According to HSE06, the point defect Ca_Dy in cubic Dy₂O₃ (Wyckoff 8a site, 6-fold coordinated by O, mean neighbour distance 2.28 Å) (remark: a charge may not be stable; a lower state may be missing; the carriers may be the host's own; the host's gap may be too narrow; not checked against measurements; 4f levels left out) has a (+1/+2) charge transition level above the VBM of 0.14 eV and a (+1/+2) charge transition level below the CBM of 5.34 eV. According to r2SCAN+rVV10+SOC, Mo-for-Te substitution in a freestanding 2H-phase MoTe₂ monolayer (remark: such values missed their lab check) has a (+1/+2) charge transition level above the VBM of -0.61 eV, a (+1/+2) charge transition level below the CBM of 1.65 eV, a (+2/+1) transition level referenced to vacuum of -5.56 eV, a (0/+1) charge transition level above the VBM of 0.04 eV, a (0/+1) charge transition level below the CBM of 1.00 eV and a (+1/0) transition level referenced to vacuum of -4.91 eV. According to HSE06, Al on Si's site next to a vacancy of N in beta-Si3N4 in P63/m (in its lowest form at each charge) (remark: not checked against measurements) has a (0/+2) charge transition level above the VBM of 0.94 eV, a rate of change with pressure of ET − EV for the (+2/0) level of -31 meV/GPa and a d[EC − ε(+2/0)]/dP of 45 meV/GPa. At the DD-RSH-CAM level, the point defect Be_Zr in tetragonal ZrO₂ shows a (+3/+4) charge transition level above the VBM of 1.82 eV and a (+3/+4) charge transition level below the CBM of 4.85 eV. At the DD-r2SCAN level, the point defect Bᵢ in BN in F4̄3m (lowest-energy configuration for each charge state) (remark: not checked against measurements) shows a (0/+1) charge transition level above the VBM of 4.19 eV, a rate of change with pressure of ET − EV for the (+1/0) level of 9 meV/GPa and a d[EC − ε(+1/0)]/dP of -5 meV/GPa. At the HSE06 level, the point defect Nb_Si in zinc blende GeSi in F4̄3m (remark: less sure for a partly filled d or f shell) shows a (−1/0) charge transition level above the VBM of 0.49 eV and a (−1/0) charge transition level below the CBM of 0.60 eV. According to HSE06, the point defect Ruᵢ in 4H-SiC (lowest-energy configuration for each charge state) (remark: not checked against measurements) has a (+1/+2) charge transition level above the VBM of 2.09 eV, a rate of change with pressure of ET − EV for the (+2/+1) level of 12 meV/GPa and a d[EC − ε(+2/+1)]/dP of -10 meV/GPa. According to r2SCAN, F_O–Hᵢ in θ-Al₂O₃ (lowest-energy configuration for each charge state) (remark: the pair may not be bound; not checked against measurements) has a (0/+2) charge transition level above the VBM of 2.75 eV, a rate of change with pressure of ET − EV for the (+2/0) level of 5 meV/GPa and a d[EC − ε(+2/0)]/dP of 40 meV/GPa. At the DD-r2SCAN level, Al on Si's site in alpha-quartz SiO2 in P3221 (in its lowest form at each charge) (remark: not checked against measurements) shows a (−1/0) charge transition level above the VBM of 3.06 eV, a rate of change with pressure of ET − EV for the (0/-1) level of 4 meV/GPa and a d[EC − ε(0/-1)]/dP of 125 meV/GPa. According to r2SCAN+rVV10, a single-atom Ti adsorbate on free-standing penta-PdSe₂ monolayer (remark: an unsure charge correction; such values missed their lab check) has a (−2/−1) charge transition level above the VBM of 2.19 eV, a (−2/−1) charge transition level below the CBM of -0.58 eV and a (-1/-2) transition level referenced to vacuum of -3.42 eV. At the HSE06 level, the point defect Cd_Hf in monoclinic HfO₂ (μ_tot(q = 0) = 0 μB, μ_tot(q = -1) = 1 μB) (remark: one charge is never the lowest (negative U)) shows a (−1/0) charge transition level above the VBM of 1.52 eV and a (−1/0) charge transition level below the CBM of 4.20 eV. According to HSE06, Hf-for-S substitution in a freestanding 2H-phase MoS₂ monolayer (remark: such values missed their lab check) has a (0/+1) charge transition level above the VBM of 0.39 eV, a (0/+1) charge transition level below the CBM of 1.83 eV, a (+1/0) transition level referenced to vacuum of -5.99 eV, a (−1/0) charge transition level above the VBM of 2.46 eV, a (−1/0) charge transition level below the CBM of -0.24 eV and a (0/-1) transition level referenced to vacuum of -3.92 eV.